Computed values

1. MnRbP (P4/nmm): r²SCAN calculated least direct gap 1.22 eV
2. Co4MnLu (F-43m): r²SCAN magnetic moment 1.7 μB per atom
3. RbCoO2 (Pbca): r2SCAN+U magnetic moment 0.0 μB per atom
4. CrSb (P4/nmm): r²SCAN magnetic moment 0.0 μB per atom
5. TaOsK2O6 (P4/mmm): r²SCAN largest atomic moment 1.02 μB, magnetisation 0.00 T, lead of parallel spins over the best other order -232 meV per magnetic atom
6. rock-salt HfC (Fm-3m): PBE magnetic moment 0.0 μB per atom
7. CsKSr2Cl6 (Immm): r2SCAN+rVV10 Debye mean of the sound speeds 2.01 km/s, highest sound speed in any direction 4.33 km/s, lowest sound speed in any direction 1.41 km/s, acoustic impedance of a polycrystal 10.2 MRayl, least lattice thermal conductivity at 300 K by Cahill's model 0.38 W/(m K)
8. ThNi2H4 (P6/mmm): r²SCAN density 8.82 g/cm³, energy above competing phases 217 meV/atom, cohesive energy 3.73 eV/atom, states at Fermi level 0.72 per eV per atom
9. SrCaMn2O6 (C2221): r2SCAN+U formation energy -2.5 eV per atom
10. CrAlF5 (Immm): r2SCAN+U+rVV10 (remark: the magnetic order is undecided) magnetic moment 0.6 μB per atom
11. spinel ZnY2Se4: HSE06+D3 calculated band gap 1.0 eV
12. Pt3MnSi (P4/nmm): r²SCAN magnetic moment 0.0 μB per atom